Simulation summary

With r²SCAN, we obtain for CoPt on a hafnium silicate substrate (remark: a learned potential made the glass) a work function of the separated electrode of 4.81 eV and an unrelaxed Wad of 0.898 J m⁻².
With r²SCAN+rVV10 with HSE06 band edges, we obtain for an antimony trisulfide (100)/strontium titanate (110) junction a ΔEv (film relative to the substrate) of 1.15 eV and a ΔEc (film relative to the substrate) of -0.402 eV.
Calculations on PZT 50/50 (110) [perovskite (100)] with a calcium metaborate (001) overlayer with r²SCAN+rVV10 yield an interface separation energy of 1.09 J m⁻², a shortest nearest-neighbour distance across the interface of 1.50 Å and an interfacial dipole shift of 0.00186 eV.
Calculations on palladium silicide in contact with InGaAs2(001) with r²SCAN with HSE06 band edges (remark: this method failed a lab check: a barrier's change between two contacts on one III–V crystal; this method failed a lab check: a barrier's change between two nitrides or other such compounds on Si or Ge) yield an electron barrier height of -0.0101 eV and a hole barrier height of 0.529 eV.
Calculations on a KAgO(101)/molybdenum diselenide (0001) junction with r²SCAN+rVV10 with HSE06 band edges yield a ΔEv (film relative to the substrate) of 0.342 eV and a ΔEc (film relative to the substrate) of 1.90 eV.
Calculations on calcium disilicide in contact with germanium(111) with r²SCAN yield an interfacial energy σ of -0.435 J m⁻².
With r²SCAN+rVV10, we obtain for Pm-3m RuAl(110) on Cmcm LaRh(010) an interface separation energy of 2.74 J m⁻², a shortest nearest-neighbour distance across the interface of 2.44 Å and a contact potential difference Φ(film) − Φ(substrate) of 1.97 eV.
With r²SCAN+rVV10, we obtain for Pm-3m TmAu(110) on I4/mmm In(110), fit 4 an interface separation energy of 1.64 J m⁻², a shortest nearest-neighbour distance across the interface of 2.81 Å and a contact potential difference Φ(film) − Φ(substrate) of -0.515 eV.